First-principles data

PET-MAD-S 1.6 (machine-learned potential) gives TeSe (space group I4/mmm) a volume of 27.3 Å³/atom.